Calculated properties

crystal & case & theory & remark & result \\
\hline
hydrolytic scission of the Si–Si bond of the silicon model cluster Si(SiH3)(OH)2-SiH3 in water with assistance from ethylenediamine (EDA) & 3 additional explicit H₂O, etchant at 1 mol L⁻¹, associative reaction path & LC-ωPBE-D3(BJ)/SMD//B3LYP-D4 & this method missed its lab check & ΔG‡(25 °C, largest rise from reactants or any earlier minimum) 57.5 kJ mol⁻¹; common logarithm of the transition-state theory (TST) rate per bond per second in 1 molar etchant at 25 °C 2.7 \\
Ge–Ge bond scission in the Ge model cluster GeH2(OH)–GeH3 by F⁻(aq) & 3 additional explicit H₂O, etchant at 1 mol L⁻¹, associative reaction path & r2SCAN-D4/SMD//B3LYP-D4 & this method missed its lab check; ωB97M-V's barriers for Ge and SiGe are far above those from measured etch rates & ΔG‡(25 °C, largest rise from reactants or any earlier minimum) 110.2 kJ mol⁻¹; common logarithm of the transition-state theory (TST) rate per bond per second in 1 molar etchant at 25 °C -6.5 \\
hydrolytic cleavage of the silicon–oxygen bond of the SiO2 model compound SiF3-OSi(OH)3 facilitated by aqueous NH3 & 3 additional explicit H₂O, etchant at 1 mol L⁻¹, associative reaction path & ωB97M-V/SMD//B3LYP-D4 & this method missed its lab check & ΔG‡(25 °C, largest rise from reactants or any earlier minimum) 64.8 kJ mol⁻¹; common logarithm of the transition-state theory (TST) rate per bond per second in 1 molar etchant at 25 °C 1.4 \\
the aqueous cleavage of the Ge-Ge bond of Ge(GeH3)2(OH)-GeH3 (a cluster model of germanium) by water & 3 further explicit waters, in pure water, an alternative to the lowest path found, direct path with no adduct & LC-ωPBE-D3(BJ)/SMD//B3LYP-D4 & this method missed its lab check; the vibrations don't confirm a saddle; ωB97M-V's barriers for Ge and SiGe are far above those from measured etch rates & ΔG‡(25 °C, largest rise from reactants or any earlier minimum) 159.0 kJ mol⁻¹ \\
aqueous cleavage of the Si-N bond of SiCl(OH)2-NHSiH3 (a cluster model of nitride with leftover Cl) by F⁻ & 3 additional explicit H₂O, etchant at 1 mol L⁻¹, associative reaction path & ωB97M-V/C-PCM//B3LYP-D4 & this method missed its lab check; a lower path may exist; ωB97M-V's Si-N barriers are far below those from measured etch rates & ΔG‡(25 °C, largest rise from reactants or any earlier minimum) 93.7 kJ mol⁻¹; common logarithm of the transition-state theory (TST) rate per bond per second in 1 molar etchant at 25 °C -3.6 \\
HF2⁻-induced splitting of In(OH)2(H2O)-AsH2 (InAs model cluster) at its In–As bond under aqueous conditions & 3 additional explicit waters, etchant concentration 1 mol/L, via initial coordination of the entering group to the metal & r2SCAN-D4/SMD//B3LYP-D4 & this method missed its lab check; the metal has fewer neighbors than in many solids, so may react far more easily than its film; the metal may hold too few waters; ωB97M-V's barriers on metals are below measured ones & maximum Gibbs energy rise from the reactants or any on- or off-path minimum to a later transition state at 25 °C 90.0 kJ mol⁻¹; common logarithm of the transition-state theory (TST) rate per bond per second in 1 molar etchant at 25 °C -3.0 \\
aqueous SiF3-H + OH⁻ reaction (Si-H bond broken) & 3 additional explicit H₂O, etchant at 1 mol L⁻¹, associative reaction path & r2SCAN-D4/SMD//B3LYP-D4 & this method missed its lab check & ΔG‡(25 °C, largest rise from reactants or any earlier minimum) 78.0 kJ mol⁻¹; common logarithm of the transition-state theory (TST) rate per bond per second in 1 molar etchant at 25 °C -0.9 \\
Si-N bond scission by aqueous H3PO4 in SiF3-NH2 (a model cluster for Si3N4) & 3 added explicit waters, c(etchant) = 1 mol/L, associative path instead of the lowest path located & r2SCAN-D4/SMD//B3LYP-D4 & this method missed its lab check; rough, as a constrained structure stands in for a saddle; ωB97M-V's Si-N barriers are far below those from measured etch rates & ΔG‡(25 °C, largest rise from reactants or any earlier minimum) 77.3 kJ mol⁻¹ \\
the aqueous cleavage of the Si-C bond of Si(OH)3-CH2CH2SiH3 (a cluster model of SiC or SiCO) by water & 3 further explicit waters, in pure water, direct path with no adduct & r2SCAN-D4/SMD//B3LYP-D4 & this method missed its lab check & ΔG‡(25 °C, largest rise from reactants or any earlier minimum) 181.5 kJ mol⁻¹; base-10 logarithm of the per-bond Eyring rate (s⁻¹) in neat water at 25 °C -19.0 \\
wet-chemical oxidation of silicon by an aqueous HF/H2O2 mixture as modeled at the Si-Si bond of the Si(SiH3)(OH)2-SiH3 cluster & microsolvated by 3 additional waters, 1 M etchant with its components preassociated, oxidation via a stepwise route & ωB97M-V/SMD//B3LYP-D4 & this method missed its lab check & ΔG‡(25 °C, largest rise from reactants or any earlier minimum) 89.4 kJ mol⁻¹; log10 of the pseudo-first-order Eyring rate constant per bond in s⁻¹ at 25 °C and 1 mol/L preassociated etchant -2.9 \\
aqueous-phase reaction in which H2O2 oxidizes the Si-H bond of a Si(GeH3)(OH)2-H cluster used to model SiGe & microsolvated by 3 additional H2O, etchant at 1 M, multistep oxidative route, not the lowest identified & r2SCAN-D4/SMD//B3LYP-D4 & this method missed its lab check & ΔG‡(25 °C, largest rise from reactants or any earlier minimum) 62.8 kJ mol⁻¹ \\
aqueous cleavage of the Si-N bond of Si(OPO(OH)2)(OH)2-NHSiH3 (a cluster model of nitride in phosphoric acid) by OH⁻ & 3 added explicit waters, c(etchant) = 1 mol/L, associative path instead of the lowest path located & ωB97M-V/C-PCM//B3LYP-D4 & this method missed its lab check; ωB97M-V's Si-N barriers are far below those from measured etch rates & ΔG‡(25 °C, largest rise from reactants or any earlier minimum) 73.2 kJ mol⁻¹ \\
H2O2-mediated Zr–O bond scission in the ZrO2 model cluster ZrF3-OZr(OH)3 in water without cleavage of the etchant's O–O bond & +3 explicit H₂O, c(etchant) = 1 mol/L, metal first coordinates the entering group, alternative to the most favorable path found & LC-ωPBE-D3(BJ)/SMD//B3LYP-D4 & this method missed its lab check; the metal has fewer neighbors than in many solids, so may react far more easily than its film; the metal may hold too few waters; ωB97M-V's barriers on metals are below measured ones; forms with a further bridge, which can be much lower, were left out & ΔG‡(25 °C, largest rise from reactants or any earlier minimum) 52.0 kJ mol⁻¹ \\
Si–O bond rupture in Si(OH)3-OH on reaction with HF in aqueous medium & 2 additional explicit H₂O, etchant at 1 mol L⁻¹, associative reaction path & DLPNO-CCSD(T)/CBS//B3LYP-D4 plus ωB97M-V/SMD solvation & this method missed its lab check & ΔG‡(25 °C, largest rise from reactants or any earlier minimum) 75.4 kJ mol⁻¹; common logarithm of the transition-state theory (TST) rate per bond per second in 1 molar etchant at 25 °C -0.4 \\
the aqueous cleavage of the Si-O bond of SiH2(OH)-OSiH3 (a cluster model of hydrogen silsesquioxane) by HF2⁻ & 3 further explicit waters, etchant at 1 mol/L, associative path & DLPNO-CCSD(T)/CBS//B3LYP-D4 plus ωB97M-V/SMD solvation & this method missed its lab check & ΔG‡(25 °C, largest rise from reactants or any earlier minimum) 45.8 kJ mol⁻¹; common logarithm of the transition-state theory (TST) rate per bond per second in 1 molar etchant at 25 °C 4.8 \\
cleavage of the Si–C bond of SiF3–CH3, a molecular model of a low-κ organosilicate dielectric, by a pair of HF molecules in water & associative route in 1 M pre-associated etchant with 3 extra explicit solvent waters & ωB97M-V/C-PCM//B3LYP-D4 & this method missed its lab check & ΔG‡(25 °C, largest rise from reactants or any earlier minimum) 154.6 kJ mol⁻¹; log10 of the pseudo-first-order Eyring rate constant per bond in s⁻¹ at 25 °C and 1 mol/L preassociated etchant -14.3 \\
aqueous cleavage of the Si-O bond of Si(OSiH3)2(CH3)-OSiH3 (a cluster model of a low-k organosilicate) by acetic acid & 3 additional explicit water molecules, 1 M etchant, direct pathway without adduct formation & PBE0-D3(BJ)/SMD//B3LYP-D4 & this method missed its lab check & ΔG‡(25 °C, largest rise from reactants or any earlier minimum) 94.6 kJ mol⁻¹; common logarithm of the transition-state theory (TST) rate per bond per second in 1 molar etchant at 25 °C -3.8 \\
Si–O bond-breaking reaction of the OH⁻ anion with the tin silicate cluster Si(OH)3-OSn(OH)3 in water & 3 additional explicit H₂O, etchant at 1 mol L⁻¹, associative reaction path & ωB97M-V/C-PCM//B3LYP-D4 & this method missed its lab check; the metal has fewer neighbors than in many solids, so may react far more easily than its film; the metal may hold too few waters; forms with a further bridge, which can be much lower, were left out & ΔG‡(25 °C, largest rise from reactants or any earlier minimum) 101.9 kJ mol⁻¹; common logarithm of the transition-state theory (TST) rate per bond per second in 1 molar etchant at 25 °C -5.1 \\
the aqueous cleavage of the Si-Si bond of SiH3-SiH3 (a cluster model of silicon) by two HF & 3 further explicit waters, etchant at 1 mol/L, its parts already together, direct path with no adduct & DLPNO-CCSD(T)/CBS//B3LYP-D4 plus ωB97M-V/SMD solvation & this method missed its lab check & ΔG‡(25 °C, largest rise from reactants or any earlier minimum) 130.4 kJ mol⁻¹; log10 of the pseudo-first-order Eyring rate constant per bond in s⁻¹ at 25 °C and 1 mol/L preassociated etchant -10.1 \\
the aqueous cleavage of the Si-N bond of Si(NHSiH3)(NH2)2-NHSiH3 (a cluster model of silicon nitride) by acid hydrolysis with H3O⁺ & 3 further explicit waters, etchant at 1 mol/L, an alternative to the lowest path found, associative path & PBE0-D3(BJ)/SMD//B3LYP-D4 & this method missed its lab check; ωB97M-V's Si-N barriers are far below those from measured etch rates & ΔG‡(25 °C, largest rise from reactants or any earlier minimum) 69.1 kJ mol⁻¹ \\
HF2⁻-induced splitting of SiH2(OH)-Ge(GeH3)3 (SiGe model cluster) at its Si–Ge bond under aqueous conditions & 3 additional explicit H₂O, etchant at 1 mol L⁻¹, associative reaction path & PBE0-D3(BJ)/SMD//B3LYP-D4 & this method missed its lab check; ωB97M-V's barriers for Ge and SiGe are far above those from measured etch rates & ΔG‡(25 °C, largest rise from reactants or any earlier minimum) 54.1 kJ mol⁻¹; common logarithm of the transition-state theory (TST) rate per bond per second in 1 molar etchant at 25 °C 3.3 \\
Si-O bond breaking by H2PO4⁻ in the water-solvated Si(OSiH3)2(CH3)-OSiH3 cluster model of a low-permittivity organosilicate & 3 additional explicit H₂O, etchant at 1 mol L⁻¹, associative reaction path & PBE0-D3(BJ)/SMD//B3LYP-D4 & this method missed its lab check & ΔG‡(25 °C, largest rise from reactants or any earlier minimum) 74.7 kJ mol⁻¹; common logarithm of the transition-state theory (TST) rate per bond per second in 1 molar etchant at 25 °C -0.3 \\
aqueous cleavage of the B-O bond of [B(OH)F2-OSiH3]⁻ (a cluster model of borosilicate glass) by H3PO4 & dissociative mechanism, 3 additional explicit waters, etchant concentration 1 mol/L & LC-ωPBE-D3(BJ)/SMD//B3LYP-D4 & this method missed its lab check; rough, as its top isn't a saddle & ΔG‡(25 °C, largest rise from reactants or any earlier minimum) 66.4 kJ mol⁻¹; common logarithm of the transition-state theory (TST) rate per bond per second in 1 molar etchant at 25 °C 1.2 \\
water attack on the SiN_x model cluster Si(OH)3-NH2 in the aqueous phase with rupture of the Si–N bond & no further explicit waters, etchant at 1 mol/L, associative path & PBE0-D3(BJ)/SMD//B3LYP-D4 & this method missed its lab check; ωB97M-V's Si-N barriers are far below those from measured etch rates & ΔG‡(25 °C, largest rise from reactants or any earlier minimum) 84.7 kJ mol⁻¹; base-10 logarithm of the per-bond Eyring rate (s⁻¹) in neat water at 25 °C -2.0 \\
Si-C cleavage by HF(aq) in Si(OH)3-CH2SiH3 (cluster model for SiC or SiCO) & no further explicit waters, etchant at 1 mol/L, an alternative to the lowest path found, direct path with no adduct & LC-ωPBE-D3(BJ)/SMD//B3LYP-D4 & this method missed its lab check & ΔG‡(25 °C, largest rise from reactants or any earlier minimum) 161.0 kJ mol⁻¹ \\
H2PO4⁻-induced splitting of TaO(OH)2-OTaO(OH)2 (Ta2O5 model cluster) at its Ta–O bond under aqueous conditions & 3 additional explicit waters, etchant concentration 1 mol/L, via initial coordination of the entering group to the metal & LC-ωPBE-D3(BJ)/SMD//B3LYP-D4 & this method missed its lab check; rough, as its top isn't a saddle; the metal has fewer neighbors than in many solids, so may react far more easily than its film; the metal may hold too few waters; ωB97M-V's barriers on metals are below measured ones; forms with a further bridge, which can be much lower, were left out & ΔG‡(25 °C, largest rise from reactants or any earlier minimum) 55.6 kJ mol⁻¹; common logarithm of the transition-state theory (TST) rate per bond per second in 1 molar etchant at 25 °C 3.0 \\
aqueous cleavage of the Ge-O bond of Ge(GeH3)3-OH (a cluster model of germanium) by H2O2 (keeping its O-O bond) & 3 extra explicit H2O, [etchant] = 1 M, direct, adduct-free alternative to the lowest pathway found & LC-ωPBE-D3(BJ)/SMD//B3LYP-D4 & this method missed its lab check & ΔG‡(25 °C, largest rise from reactants or any earlier minimum) 114.9 kJ mol⁻¹ \\
rupture of the Si–O linkage of Si(OSiH3)2F-OSiH3 (a molecular model of SiO2) on attack by HF together with H3PO4 in water & 1 M pre-complexed etchant, +3 explicit H2O, associative route, alternative to the lowest route found & PBE0-D3(BJ)/SMD//B3LYP-D4 & this method missed its lab check & ΔG‡(25 °C, largest rise from reactants or any earlier minimum) 64.8 kJ mol⁻¹ \\
aqueous cleavage of the Si-Si bond of SiH-Si at a corner of a ten-atom cage cut from silicon and capped with H, as on a (111) face (a cluster model of silicon) by HF & 3 extra explicit H2O, [etchant] = 1 M, direct, adduct-free alternative to the lowest pathway found & ωB97M-V/C-PCM//B3LYP-D4 & this method missed its lab check & ΔG‡(25 °C, largest rise from reactants or any earlier minimum) 140.5 kJ mol⁻¹ \\
hydrolytic scission of the Si–O linkage of Si(NHSiH3)(OSiH3)(OH)-OSiH3, a molecular model of silicon oxynitride, facilitated by H3PO4 in aqueous medium & 3 additional explicit H₂O, etchant at 1 mol L⁻¹, associative reaction path & ωB97M-V/C-PCM//B3LYP-D4 & this method missed its lab check & ΔG‡(25 °C, largest rise from reactants or any earlier minimum) 96.9 kJ mol⁻¹; common logarithm of the transition-state theory (TST) rate per bond per second in 1 molar etchant at 25 °C -4.2 \\
the aqueous cleavage of the Si-O bond of SiF3-OSiH3 (a cluster model of SiO2) by water (helped by H3PO4) & 3 further explicit waters, etchant at 1 mol/L, associative path & DLPNO-CCSD(T)/CBS//B3LYP-D4 plus ωB97M-V/SMD solvation & this method missed its lab check & ΔG‡(25 °C, largest rise from reactants or any earlier minimum) 58.5 kJ mol⁻¹; common logarithm of the transition-state theory (TST) rate per bond per second in 1 molar etchant at 25 °C 2.5 \\
Si(GeH3)(SiH3)(OH)-H + HF2⁻ (aqueous Si-H cleavage, SiGe cluster model) & 3 additional explicit H₂O, etchant at 1 mol L⁻¹, associative reaction path & r2SCAN-D4/SMD//B3LYP-D4 & this method missed its lab check & ΔG‡(25 °C, largest rise from reactants or any earlier minimum) 42.8 kJ mol⁻¹; common logarithm of the transition-state theory (TST) rate per bond per second in 1 molar etchant at 25 °C 5.3 \\